In_i near the amorphous SiO2/amorphous InGaZnO4 interface, model 2, site in a-SiO2 at 0.6 Å from interface no. 1, coordinated by 6 O in the +3 state and by 6 O in the +1 state / DFT-HSE06 (remark: one site in one model; includes a wider rearrangement of the stack; not converged with the cell's size; this method missed its lab check) / thermodynamic transition level ε(+3/+1) relative to the valence band maximum of amorphous InGaZnO4 2.38 eV / trap level (+3/+1) below EC of a-InGaZnO4 0.24 eV / thermodynamic transition level ε(+3/+1) relative to the valence band maximum of amorphous SiO2 3.82 eV / trap level (+3/+1) below EC of a-SiO2 3.65 eV